DFT results

Task: estimate the r²SCAN result for WRu₁₂(001) in Im3̄ (thickness t = 3.6 Å).
Answer: work function Φ 4.64 eV

Task: estimate the GGA-PBEsol result for a neutral Y vacancy (V(Y)) (next to 2 As, 3 Bi and 1 Sb) in Y₆As₂SbBi₃ in P1̄ (simulation box of 36 atoms).
Answer: electronic density of states near the Fermi level (within about 0.4 eV) 0.313 states/eV per atom

Q: What does LDA give for a neutral Te antisite on the Fe site (Te(Fe)) in RbFe₂Te₃ in Cmcm (simulation box of 24 atoms)?
A: The electronic density of states near the Fermi level (within about 0.4 eV) is 0.712 states/eV per atom, the spin polarization near EF is -8.79 %, the net spin magnetic moment per cell is 2.373 Bohr magnetons and the largest local spin magnetic moment μ_spin is 2.592 Bohr magnetons.

Task: estimate the GGA-PBEsol result for FeW₃ in Fm3̄m (remark: without LO-TO splitting).
Answer: maximum zone-center phonon frequency (no LO-TO splitting) 208 cm^-1

Task: estimate the GGA-PBEsol result for a neutral Sr vacancy (V(Sr)) in SrNi₂Sb₂ in P4/nmm (simulation box of 30 atoms).
Answer: electronic density of states near the Fermi level (within about 0.4 eV) 0.614 states/eV per atom

Task: estimate the HSE result for YbNi₂B₂C(100) in I4/mmm (thickness t = 6.9 Å).
Answer: electronic density of states near the Fermi level (within about 0.2 eV) 0.250 states/eV per atom

Task: estimate the GGA-PBEsol result for RaBe₂P₂(100) in I4/mmm (thickness t = 9.4 Å).
Answer: surface energy 0.95 J/m^2

Q: What does TM give for the (10-11) surface of AlB2-type CrB2 in P6/mmm (3.9 Å film)?
A: The electronic density of states near the Fermi level (within about 0.2 eV) is 0.404 states/eV per atom, the spin polarization near EF is 2.14 % and the largest local spin magnetic moment μ_spin is 0.873 Bohr magnetons.

Task: estimate the GGA-PBEsol result for a neutral Sr self-interstitial (Srᵢ) in Sr₂Mg₅In₃ in P4̄m2 (30-atom simulation cell, with respect to the elemental phases) (remark: doubtful).
Answer: defect formation enthalpy ΔHf -0.06 eV

Task: estimate the LDA result for PdPtGe(100) in I4̄m2 (thickness t = 4.0 Å) (remark: doubtful).
Answer: electronic density of states near the Fermi level (within about 0.2 eV) 0.493 states/eV per atom

Task: estimate the SG4 result for MoPtNi₄ in F4̄3m.
Answer: electronic density of states near the Fermi level (within about 0.4 eV) 0.998 states/eV per atom

Task: estimate the HSE result for La₂Pd₃PtAgGa₃ in Cm (remark: doubtful: it includes the strain energy of another functional's geometry).
Answer: formation energy from the elements -0.88 eV atom⁻¹